r2SCAN+rVV10 run on (2×1) Si(100) with H on every dimer atom, one each, etch step (*Ge)2(*SiH)SiH + H2O2(g) → (*Ge)2SiH(OH) + *SiH(OH) (H2O2 breaking the Si-Si dimer bond; Ge in place of two of the site's Si neighbours), 1.18 nm² supercell (remark: its electronic state is in doubt; other bonds change too; the etchant has already bound at the start; the saddle may be that of another motion) finished: zero-point correction to the activation barrier (from an intermediate) = -0.05 eV, zero-point correction to the transition-state energy (relative to the separated reactants) = -0.03 eV
r2SCAN+rVV10 run on amorphous SiO2 surface with an OH density of 4.1 nm⁻², reaction O-H* + O-MoCl4* → (O)2MoCl3* + HCl (later ligand exchange; following O-H* + MoCl5 → O-MoCl4* + HCl; the grafted Mo is bonded to one O and one OH of the surface), 1.45 nm² supercell (remark: one patch of a glass that a learned potential made) finished: zero-point correction to the activation barrier = -0.12 eV, zero-point correction to the reaction energy (to the separated products) = -0.16 eV
r2SCAN+rVV10 run on Si0.5Ge0.5(100)-(2×1), with one F on each dimer atom, etch step (*Ge)2(*GeF)SiF + HF(g) → (*Ge)(*GeF)SiF2 + *GeH (HF breaking the Si-Ge back bond), at the Si that starts bonded to F at 1.59, Ge at 2.38, Ge at 2.38 and Ge at 2.46 Å, whose 2.38 Å bond breaks, 1.22 nm² cell (remark: one random arrangement of the alloy) finished: zero-point correction to the activation barrier (from the adsorbed state) = -0.10 eV, zero-point correction to the transition-state energy (relative to the separated reactants) = -0.02 eV, zero-point correction to the adsorption energy before reaction = 0.07 eV, zero-point correction to the reaction energy (from the separated reactants to the product) = 0.01 eV